Calculations on AgCuSiSe3 (space group Cc, no. 9) with DFT-HSE06 yield a theoretical E_g of 1.35 eV.
With DFT-r2SCAN, we obtain for CaSiN2 (space group I-42d, no. 122) a density ρ of 3.34 g/cm3, a decomposition energy (negative if stable) of 17 meV/atom and an E_coh per atom of 5.51 eV atom⁻¹.
With DFT-r2SCAN, we obtain for Pb3Nb4O13 (space group R3m, no. 160) an average volume per atom of 15.0 A^3/atom.
With G₀W₀@r2SCAN, we obtain for Si a theoretical lowest direct energy gap at the G0W0 level including spin–orbit interaction of 3.39 eV and a theoretical minimum direct gap minus fundamental gap from G0W0 with spin-orbit coupling of 2.07 eV.
Calculations on CsHfReN4 (space group P-3, no. 147) with DFT-HSE06 yield a theoretical E_g of 2.84 eV.
With DFT-HSE06, we obtain for MgScZrN3 (space group C2/m, no. 12) a theoretical E_g of 1.57 eV.
With HSE06+D3, we obtain for CsCaMgBiTe (space group Pnma, no. 62) a net spin moment of 0.00 μ_B/atom.
Calculations on the (0001) face of LiReN2 (space group P63/mmc, no. 194) with DFT-r2SCAN yield a valence band maximum below the vacuum level of 1.99 eV.
Calculations on Sr2IrSbO6 (space group P21/c, no. 14) with DFT-HSE06 yield a theoretical E_g of 1.89 eV.
Calculations on the (001) surface of NaLiMgSnSe4 (space group P21) with r2SCAN+rVV10 yield a surface formation energy of 0.39 J/m².
With DFT-r2SCAN, we obtain for the (10-10) surface of NbPtAl (space group P63/mmc) a surface formation energy of 1.88 J/m².
Calculations on NdTaO4 (space group P2, no. 3) with DFT-r2SCAN yield a density ρ of 7.77 g/cm3 and a decomposition energy (negative if stable) of 42 meV/atom.
Calculations on AcSc7In8F48 (space group R-3, no. 148) with r2SCAN0 yield an average volume per atom of 16.1 A^3/atom.
With DFT-r2SCAN, we obtain for Pd16S7 (space group I-43m) a net spin moment of 0.00 μ_B/atom.
With DFT-r2SCAN, we obtain for the (211) face of HfPdAuIn (space group F-43m, no. 216) a surface formation energy of 1.47 J/m².
With r2SCAN+U, we obtain for the (101) face of Cu2Be3O5 (space group I-4m2, no. 119) (remark: may be polar) a surface formation energy of 1.42 J/m².
With DFT-r2SCAN, we obtain for Li2Y3CoC3 (space group P42/mmc, no. 131) an average volume per atom of 15.9 A^3/atom.
Calculations on the (010) face of ZnTeO4 (space group P21/c, no. 14) with DFT-r2SCAN yield a surface formation energy of 1.05 J/m².
With DFT-r2SCAN, we obtain for CaGa3Si (space group I4mm, no. 107) a net spin moment of 0.00 μ_B/atom.
With r2SCAN+rVV10, we obtain for LaBi6SbS12 (space group P21/m) a formation energy from the elements of -0.69 eV atom⁻¹.
Calculations on TiRh3Ga2 (space group P-3m1) with DFT-r2SCAN yield a modulus of rigidity (G) of 38 GPa and an elastic modulus of 107 GPa.
Calculations on Pd2ZnAl (space group I4/mmm) with DFT-r2SCAN yield an average volume per atom of 14.1 A^3/atom.
With DFT-r2SCAN, we obtain for the (101) face of CaHf7O15 (space group P1, no. 1) a surface formation energy of 0.99 J/m².
Calculations on CsNaLiSb (space group P-3m1, no. 164) with r2SCAN+rVV10 yield a formation energy from the elements of -0.59 eV atom⁻¹.